First-principles data

Calculations on Li7TaO6 [R3, rhombohedral] (-1.5% [0001] uniaxial strain, lateral dimensions fixed) with HSE06@PBE yield a theoretical band gap of 6.47 eV. Calculations on hexagonal La2O3 with PBE0 yield a theoretical band gap of 6.12 eV. In experiments on it, the band gap is 5.8 eV (hexagonal). With DFT (LDA), we obtain for CoCuSn2 [P-6m2, hexagonal] (-2% uniaxial deformation along [11-20]) a theoretical band gap of 0.00 eV. Calculations on trigonal Se [P3221] (+1% biaxial strain in the (0001) plane, other dimensions held) with r2SCAN+D3(BJ) yield a theoretical band gap of 1.14 eV. When unstrained Se (P3121) is measured, the band gap is 1.81 eV. Calculations on TaW2N3 [P-6m2, hexagonal] ((0001)-plane biaxial strain: +1%) with DFT-PBE yield a theoretical band gap of 0.00 eV. Calculations on HgZn3S2Se2 [Cm] (-1.5% uniaxial strain along [100]) with vdW-DF yield a theoretical band gap of 0.79 eV. Calculations on SnGeSi14 [P-42m, tetragonal] with hybrid DFT (HSE06) yield a theoretical band gap of 0.84 eV. Calculations on VF3 [R-3c] with DFT-PBE yield a theoretical band gap of 0.00 eV. Calculations on BaSrHf2O6 [Fm-3m] (+1% biaxial strain in the (111) plane) with DFT-PBEsol yield a theoretical band gap of 3.38 eV. With revTPSS, we obtain for Hf3Ti2MoN6 [Pm, monoclinic] ((010)-plane biaxial strain: -2.4%) a theoretical band gap of 0.00 eV. Calculations on K2NaCl3 [I4/mmm, tetragonal] with HSE06@PBE yield a theoretical band gap of 6.15 eV. With HSE06@PBE, we obtain for ferroelectric orthorhombic ZrO2 ((001)-plane biaxial strain: -1%) a theoretical band gap of 5.88 eV. Experiment gives unstrained ZrO2 (phase not stated) a band gap of 5.8 eV.